Computed values

CaCoN3 (001) (space group C2/m, #12), top layer N, then N, from the bulk band edges by r²SCAN -> IP 4.7 eV
AuInO2 (01-12) (space group R-3m, #166), top layer O, then AuIn, from the bulk band edges by r²SCAN -> IP 5.2 eV
Sr3Zr2O7 (001) (space group I4/mmm, #139), top layer O, then Sr, from the bulk band edges by r²SCAN -> IP 4.5 eV
hexagonal perovskite Ba5Nb4O15 (01-11), top layer O, then Ba, from the bulk band edges by r²SCAN -> IP 3.8 eV
melilite-type Na2ZnV2O7 (101), top layer O (out of 3 O), then Na, 2 O (out of 3 O) and V, from the bulk band edges by r²SCAN -> IP 7.8 eV
titanium disulfide (0001) (space group P6_3/mmc, #194), top layer S, then Ti, from the bulk band edges by r2SCAN+rVV10 -> IP 6.1 eV
BaIn2Se4 (001) (space group Fddd, #70), top layer a half-occupied layer of Ba, then Se, from the bulk band edges by HSE -> IP 4.7 eV
lithium peroxide (001) (space group C2/m, #12), top layer Li, then O, from the bulk band edges by HSE -> IP 5.3 eV